Simulation summary

Ti2CrN3 [P-3m1], (10-10) surface, 5.1 Å film by LDA => net spin moment 0.1 μ_B/atom
Al4SSeTe2, point defect As_S in a sheet, 1 in 4 by PBEsol => total magnetization of the cell 1 μB, maximum site-projected spin moment 0.163 μB
As2Se3, neutral As-on-Se antisite (site 1 of 2) in a sheet, 30-atom cell by PBEsol => thickness d from the bottommost to the topmost atom 3.094 angstrom, mean radial shift ⟨Δr⟩ of the defect's first neighbours (negative if inward) 0.020 angstrom, maximum host-atom displacement 0.167 angstrom
titanium tungsten aluminum carbide Ti3W3Al2C4 [P-3m1] by PBE => lattice constant a 3.068 angstrom, lattice constant c 18.57 angstrom
platinum palladium telluride PtPdTe4 [P2_1/c] by PBE (remark: doubtful: it includes the strain energy of another functional's geometry) => E_form -0.3 eV/atom
cobalt nickel silicide CoNiSi4 [P4/mmm], point defect Vac_Co (q = 0), 24-atom cell by optB86b-vdW => electronic density of states near the Fermi level (within about 0.4 eV) 0.230 states/eV per atom
gallium tantalum carbide GaTaC2 [R3m], (11-20) surface plane, 3.4 Å film by PBE0@PBE => ionisation energy 5.0 eV
Li2NbBiO6 [R-3] by PBEsol => m_h* (harmonic average over directions) 2.033 m_0, modulus of rigidity (Hill average) 77.20 GPa, E_Hill 192.7 GPa, second-order elastic constant C11 227.9 GPa, second-order elastic constant C12 56.38 GPa
Al3PSb2 [Imm2], (100) surface, 8.4 Å film by HSE06@PBE => electron affinity χ 4.0 eV
magnesium zinc oxide MgZn2O3 [Cm] by LDA (remark: doubtful: it includes the strain energy of another functional's geometry) => E_form -2.1 eV/atom
vanadium gallium oxide VGaO3 [R-3] by AM05 => maximum site-projected spin moment 1.792 μB
CdZn4Se5 [R3m], (11-20) surface, 4.1 Å film by r²SCAN => ionisation energy 6.1 eV
GeSiSn [P3m1], (11-20) surface plane, 4.2 Å film, hydrogen-capped by PBE => ionisation energy 4.9 eV
AlAsGa2Sb2 [P3m1], (11-20) surface plane, 4.2 Å film by r²SCAN => ionisation energy 5.3 eV
strontium zirconium titanium oxide Sr2ZrTiO6 [I4/m], (100) surface plane, 11.4 Å film by PBE => ionisation energy 6.0 eV
intermetallic Ta2W2Mo [Cm], (010) surface plane, 6.7 Å film by r²SCAN => workfunction 4.8 eV